Calculated properties

Calculations on ScAgZnAl (F-43m) (+1% biaxial strain in the (001) plane) with r²SCAN+rVV10 yield a mean Fermi velocity of 8.410 10⁵ m/s.
With r2SCAN, we obtain for SiSeS (I2_12_12_1, no. 24) a mean distance from Se to its 2 nearest neighbours of 2.279 Å.
With rVV10, we obtain for ZrPt2S2Se4 (Cm, no. 8) a shear modulus (Hill average) of 21.93 GPa, a Young's modulus (Hill average) of 55.87 GPa, a Poisson's ratio (Hill average) of 0.274 and a hole mass (harmonic mean over directions) of 0.571 m_e.
With PBEsol, we obtain for YScZn6 (P4/mmm, no. 123) a calculated band gap of 0.00 eV.
Calculations on TiNiAl4 (Amm2) with PBEsol yield a lowest optical phonon at the zone centre (negative if imaginary) of 126.9 cm⁻¹, an electron-phonon coupling constant λ of 0.323 and an electrons' mean free path at 300 K of 6.178 nm.
Calculations on Zn4Se3Te (I-42m, no. 121) with PBEsol yield a formation energy of -0.59 eV per atom.
With HSE06, we obtain for WPt2Cu (Pmmm, no. 47) (remark: without LO-TO splitting) a highest zone-center phonon frequency of 201 cm⁻¹.
With r²SCANh, we obtain for SiGe (Fmmm) (-0.5% biaxial strain in the (001) plane) a calculated band gap of 0.52 eV. Experiment gives Si0.5Ge0.5 (alloy, amorphous) an optical gap of 1.43 eV (film, hydrogenated a-Si,Ge:H, about 50 at.% Ge, magnetron sputtered, Tauc plot).
Calculations on CsTaOBr3Cl (P1, no. 1) with HSE06 (remark: doubtful: it includes the strain energy of another functional's geometry) yield an energy of mixing from CsTaOCl4 and CsTaOBr4 in the C2 structure of -1.409 meV/atom.
Calculations on MgY2F8 (C2/m, no. 12) with r2SCAN yield a shortest distance from Mg to its first shell of neighbours of 1.895 Å and a longest distance from Mg to its first shell of neighbours of 2.005 Å.
With MACE-MPA-0 (machine-learned potential), we obtain for Ta6Nb (R-3, no. 148) (remark: without LO-TO splitting) a highest zone-center phonon frequency of 154 cm⁻¹.
With r2SCAN, we obtain for RuGe2 (C2/m, no. 12) (ε_[100] = -1%, uniaxial) a longest distance from Ge to its first shell of neighbours of 3.345 Å and a mean transverse strain of 0.260 %.
With rVV10, we obtain for TiPt4Al3 (I4/mmm) a calculated band gap of 0.00 eV.
Calculations on CaZrP2O8 (C2/m) with MACE-MPA-0 (machine-learned potential) yield a bulk modulus of 62 GPa.
Calculations on BaSrScNbO6 (Cm, no. 8) ((001)-plane biaxial strain: +1%) with r²SCAN+D3(BJ)-ATM yield a volume of 13.7 Å³ per atom.
With r2SCAN, we obtain for In2Ga4NP4As (P1, no. 1) ((100)-plane biaxial strain: +0.5%) a volume of 20.6 Å³ per atom.
With HSE06, we obtain for ZrGeO4 (I41/a) (-1.6% biaxial strain in the (100) plane) a lowest optical phonon at the zone centre (negative if imaginary) of 173.0 cm⁻¹.
With PBEsol, we obtain for Co3InAl2 (P4/mmm, no. 123) a lowest optical phonon at the zone centre (negative if imaginary) of 121.4 cm⁻¹.
Calculations on MnNi3Ga2 (P-3m1, no. 164) with LDA yield a net magnetic moment of 0.64 μB per atom.
With SevenNet-0 (machine-learned potential), we obtain for KAgZn3O4 (Cm) a volume of 14.2 Å³ per atom.
Calculations on MgMn4Sn (F-43m, no. 216) with r2SCAN (remark: doubtful: a missing or small moment may come from starting with too little spin, or none) yield a formation energy of 0.53 eV per atom.
Calculations on VAu2 (Immm, no. 71) with r2SCAN (remark: not the ground state; doubtful: it relaxed to a cell whose proportions differ from the given one's by over 8%) yield a bulk modulus of 139 GPa.
With r2SCAN, we obtain for Na4Be4AsP3 (I4mm, no. 107) (under an applied pressure of 9 GPa) a volume of 14.2 Å³ per atom.
With PBEsol, we obtain for VAu (P4/mmm, no. 123) (remark: without LO-TO splitting) a highest zone-center phonon frequency of 235 cm⁻¹.